compound, case, method, result
wurtzite AlN with Mg on 8.33% of the cation sites and Zr on 8.33% of the cation sites, "(0001) film at -2% biaxial strain, one quasi-random Al40Mg4Zr4N48 cell", r2SCAN+rVV10, ECN of Al 4.0; average length of bonds to Al 1.879 Å; ECN of Mg 4.0; average length of bonds to Mg 2.031 Å; ECN of Zr 4.0; average length of bonds to Zr 2.040 Å
layered hexagonal (held flat) AlN with Gd on 8.33% of the cation sites, "clamped to the wurtzite phase's (0001) plane at 0% biaxial strain, one quasi-random Al44Gd4N48 cell", r2SCAN+rVV10, ECN of Al 3.5; average length of bonds to Al 1.829 Å; ECN of Gd 4.3; average length of bonds to Gd 2.171 Å; ECN of N 3.3; average length of bonds to N 1.832 Å
layered hexagonal (held flat) AlN with Sc on 41.7% of the cation sites, "clamped to the wurtzite phase's (0001) plane at 0% biaxial strain, one quasi-random Al28Sc20N48 cell", r2SCAN+rVV10, ECN of Al 3.7; average length of bonds to Al 1.880 Å; ECN of Sc 4.4; average length of bonds to Sc 2.052 Å; ECN of N 3.8; average length of bonds to N 1.940 Å
monoclinic HfO2 of space group P21/c doped with Al at a 12.5% cation-site fraction and F at a 6.25% anion-site fraction, "zero stress, one Hf28Al4O60F4 special quasirandom structure (SQS)", r2SCAN+rVV10, ECN of Al 5.1; average length of bonds to Al 1.881 Å; ECN of Hf 6.5; average length of bonds to Hf 2.114 Å; ECN of O 3.2; average length of bonds to O 2.080 Å
wurtzite-type AlN with calcium substituted on 16.7% and silicon on 16.7% of the cation sites, "(0001) epitaxial film, +3% biaxial strain, alloy modeled by one Al32Ca8Si8N48 SQS", r2SCAN+rVV10, ECN of Al 3.8; average length of bonds to Al 1.917 Å; ECN of Ca 4.2; average length of bonds to Ca 2.290 Å; ECN of Si 3.8; average length of bonds to Si 1.789 Å
wurtzite-type AlN with zinc substituted on 33.3% and tantalum on 16.7% of the cation sites, "zero stress, one Al24Zn16Ta8N48 special quasirandom structure (SQS)", r2SCAN+rVV10, ECN of Al 3.9; average length of bonds to Al 1.892 Å; ECN of Ta 3.9; average length of bonds to Ta 1.956 Å; ECN of Zn 3.8; average length of bonds to Zn 2.016 Å
wurtzite AlN with Ge on 12.5% of the cation sites and compensating vacancies on 4.17% of the cation sites, "stress-free, one quasi-random Al40Ge6N48 cell", r2SCAN+rVV10, ECN of Al 4.0; average length of bonds to Al 1.886 Å; ECN of Ge 3.8; average length of bonds to Ge 1.858 Å; ECN of N 3.8; average length of bonds to N 1.883 Å
wurtzite-type AlN with magnesium substituted on 16.7% and silicon on 16.7% of the cation sites, "zero stress, one Al32Mg8Si8N48 special quasirandom structure (SQS)", r2SCAN+rVV10, ECN of Al 3.9; average length of bonds to Al 1.884 Å; ECN of Mg 3.9; average length of bonds to Mg 2.029 Å; ECN of Si 3.9; average length of bonds to Si 1.769 Å
layered hexagonal (held flat) Al0.83Sc0.17N with Lu on 2.08% of the cation sites, "stress-free, one quasi-random Al39Sc8LuN48 cell", r2SCAN+rVV10, ECN of Al 4.6; average length of bonds to Al 1.965 Å; ECN of Lu 4.8; average length of bonds to Lu 2.139 Å; ECN of Sc 4.9; average length of bonds to Sc 2.092 Å
wurtzite-type AlN with zinc substituted on 8.33% and titanium on 8.33% of the cation sites, "(0001) epitaxial film, +3% biaxial strain, alloy modeled by one Al40Zn4Ti4N48 SQS", r2SCAN+rVV10, ECN of Al 4.0; average length of bonds to Al 1.915 Å; ECN of Zn 4.0; average length of bonds to Zn 2.061 Å; ECN of Ti 4.0; average length of bonds to Ti 1.947 Å
w-AlN:In with In at 33.3% of cation sites, "zero stress, one Al32In16N48 special quasirandom structure (SQS)", r2SCAN+rVV10, ECN of Al 4.0; average length of bonds to Al 1.909 Å; ECN of In 4.0; average length of bonds to In 2.128 Å; ECN of N 3.7; average length of bonds to N 1.951 Å
w-Al0.75Sc0.25N:B with B at 12.5% of cation sites, "zero stress, one Al30Sc12B6N48 special quasirandom structure (SQS)", r2SCAN+rVV10, ECN of Al 4.0; average length of bonds to Al 1.895 Å; ECN of B 3.1; average length of bonds to B 1.526 Å; ECN of Sc 4.0; average length of bonds to Sc 2.085 Å
"layered hexagonal phase of AlN containing magnesium at 25% and silicon at 25% of the cation sites, constrained to stay flat", "zero stress, one Al24Mg12Si12N48 special quasirandom structure (SQS)", r2SCAN+rVV10, ECN of Al 4.5; average length of bonds to Al 1.940 Å; ECN of Mg 4.8; average length of bonds to Mg 2.070 Å; ECN of Si 4.1; average length of bonds to Si 1.816 Å
"monoclinic (P21/c) HfO2 with Al on 12.5% of the cation sites, Ge on 6.25% of the cation sites and compensating vacancies on 3.12% of the O sites", "stress-free, one quasi-random Hf26Al4Ge2O62 cell", r2SCAN+rVV10, ECN of Al 4.9; average length of bonds to Al 1.883 Å; ECN of Hf 6.4; average length of bonds to Hf 2.109 Å; ECN of Ge 5.1; average length of bonds to Ge 1.870 Å
layered hexagonal (held flat) Al0.75Sc0.25N with Ti on 12.5% of the cation sites and compensating vacancies on 4.17% of the cation sites, "stress-free, one quasi-random Al28Sc12Ti6N48 cell", r2SCAN+rVV10, ECN of Al 4.5; average length of bonds to Al 1.962 Å; ECN of Ti 4.6; average length of bonds to Ti 1.977 Å; ECN of Sc 4.8; average length of bonds to Sc 2.105 Å
"orthorhombic HfO2 (Pbcn, nonpolar) with cation substitution levels of 6.25% Al and 3.12% Ce and a compensating O-site vacancy fraction of 1.56%", "zero stress, one Hf29Al2CeO63 special quasirandom structure (SQS)", r2SCAN+rVV10, ECN of Al 5.3; average length of bonds to Al 1.915 Å; ECN of Hf 5.8; average length of bonds to Hf 2.079 Å; ECN of Ce 5.8; average length of bonds to Ce 2.229 Å
w-AlN:Gd with Gd at 33.3% of cation sites, "(0001) epitaxial film, 0% biaxial strain, alloy modeled by one Al32Gd16N48 SQS", r2SCAN+rVV10, ECN of Al 3.9; average length of bonds to Al 1.924 Å; ECN of Gd 4.0; average length of bonds to Gd 2.258 Å; ECN of N 3.3; average length of bonds to N 1.966 Å
"sphalerite-structure Al0.67Sc0.33N:(Ca,Si) with 4.17 at.% Ca and 4.17 at.% Si relative to all cations", "zero stress, one Al28Sc16Si2Ca2N48 special quasirandom structure (SQS)", r2SCAN+rVV10, ECN of Al 4.0; average length of bonds to Al 1.913 Å; ECN of Sc 3.9; average length of bonds to Sc 2.072 Å; ECN of Ca 4.0; average length of bonds to Ca 2.249 Å
wurtzite Al0.75Sc0.25N with Ga on 25% of the cation sites, "stress-free, one quasi-random Al24Sc12Ga12N48 cell", r2SCAN+rVV10, ECN of Al 4.0; average length of bonds to Al 1.900 Å; ECN of Ga 4.0; average length of bonds to Ga 1.957 Å; ECN of Sc 4.0; average length of bonds to Sc 2.073 Å
w-Al0.67Sc0.33N with Zn at 18.8% of the metal sites and charge-balancing vacancies at 6.25% of the N sites, "zero stress, one Al23Sc16Zn9N45 special quasirandom structure (SQS)", r2SCAN+rVV10, ECN of Al 3.9; average length of bonds to Al 1.897 Å; ECN of Sc 4.1; average length of bonds to Sc 2.096 Å; ECN of Zn 3.1; average length of bonds to Zn 1.972 Å
wurtzite-type AlN with indium substituted on 16.7% and yttrium on 16.7% of the cation sites, "zero stress, one Al32In8Y8N48 special quasirandom structure (SQS)", r2SCAN+rVV10, ECN of Al 4.0; average length of bonds to Al 1.915 Å; ECN of In 4.0; average length of bonds to In 2.142 Å; ECN of Y 4.0; average length of bonds to Y 2.216 Å
planar-constrained hexagonal h-Al0.75Sc0.25N with 4.17% of the cations replaced by Y, "zero stress, one Al34Sc12Y2N48 special quasirandom structure (SQS)", r2SCAN+rVV10, ECN of Al 4.5; average length of bonds to Al 1.973 Å; ECN of Sc 4.8; average length of bonds to Sc 2.109 Å; ECN of Y 4.9; average length of bonds to Y 2.199 Å
wurtzite AlN with O on 6.25% of the anion sites and compensating vacancies on 2.08% of the cation sites, "stress-free, Al47N45O3 cell", r2SCAN+rVV10, ECN of Al 4.0; average length of bonds to Al 1.882 Å; ECN of N 4.0; average length of bonds to N 1.886 Å; ECN of O 3.0; average length of bonds to O 1.818 Å
wurtzite Al0.67Sc0.33N with La on 16.7% of the cation sites, "stress-free, one quasi-random Al24Sc16La8N48 cell", r2SCAN+rVV10, ECN of Al 3.9; average length of bonds to Al 1.922 Å; ECN of Sc 4.1; average length of bonds to Sc 2.112 Å; ECN of La 4.2; average length of bonds to La 2.377 Å
planar-constrained hexagonal h-AlN with 33.3% of the cations replaced by Er, "zero stress, one Al32Er16N48 special quasirandom structure (SQS)", r2SCAN+rVV10, ECN of Al 4.1; average length of bonds to Al 1.963 Å; ECN of Er 4.7; average length of bonds to Er 2.232 Å; ECN of N 3.9; average length of bonds to N 2.021 Å
"Hf0.5Zr0.5O2:Al,Ga (antipolar Pbca, Al = 6.25% of cations, Ga = 6.25% of cations, compensating V_O = 3.12% of O sites)", "zero stress, one Hf14Zr14Al2Ga2O62 special quasirandom structure (SQS)", r2SCAN+rVV10, ECN of Al 5.3; average length of bonds to Al 1.928 Å; ECN of Hf 6.7; average length of bonds to Hf 2.123 Å; ECN of Zr 6.6; average length of bonds to Zr 2.142 Å
t-ZrO2 (space group P42/nmc) co-doped with 3.12% Al and 3.12% Gd on cation sites plus 1.56% compensating V_O per O site, "zero stress, one Zr30AlGdO63 special quasirandom structure (SQS)", r2SCAN+rVV10, ECN of Al 4.0; average length of bonds to Al 1.819 Å; ECN of Zr 6.6; average length of bonds to Zr 2.149 Å; ECN of Gd 7.8; average length of bonds to Gd 2.351 Å
planar-constrained hexagonal h-Al0.67Sc0.33N with 16.7% of the cations replaced by La, "in-plane lattice fixed to that of wurtzite (0001) at -2% biaxial strain, one Al24Sc16La8N48 special quasirandom structure", r2SCAN+rVV10, ECN of Al 3.5; average length of bonds to Al 1.855 Å; ECN of Sc 4.1; average length of bonds to Sc 2.078 Å; ECN of La 3.7; average length of bonds to La 2.313 Å
zincblende Al0.75Sc0.25N with 16.7% Ga cation substitution, "zero stress, one Al28Sc12Ga8N48 special quasirandom structure (SQS)", r2SCAN+rVV10, ECN of Al 4.0; average length of bonds to Al 1.907 Å; ECN of Sc 4.0; average length of bonds to Sc 2.065 Å; ECN of Ga 4.0; average length of bonds to Ga 1.958 Å
polar orthorhombic (Pca21) ZrO2 with Al on 6.25% of the cation sites and compensating vacancies on 1.56% of the O sites, "clamped to the polar phase's (001) plane at +2% biaxial strain, in its own lowest orientation, one quasi-random Zr30Al2O63 cell", r2SCAN+rVV10, ECN of Al 5.0; average length of bonds to Al 1.901 Å; ECN of Zr 6.4; average length of bonds to Zr 2.141 Å; ECN of O 3.2; average length of bonds to O 2.122 Å
w-Al0.67Sc0.33N with Be at 6.25% of the metal sites and charge-balancing vacancies at 2.08% of the N sites, "zero stress, one Al29Sc16Be3N47 special quasirandom structure (SQS)", r2SCAN+rVV10, ECN of Al 3.9; average length of bonds to Al 1.901 Å; ECN of Sc 3.9; average length of bonds to Sc 2.073 Å; ECN of Be 3.0; average length of bonds to Be 1.728 Å
layered hexagonal (held flat) Al0.75Sc0.25N with Gd on 4.17% of the cation sites, "stress-free, one quasi-random Al34Sc12Gd2N48 cell", r2SCAN+rVV10, ECN of Al 4.4; average length of bonds to Al 1.972 Å; ECN of Sc 4.8; average length of bonds to Sc 2.109 Å; ECN of Gd 4.9; average length of bonds to Gd 2.226 Å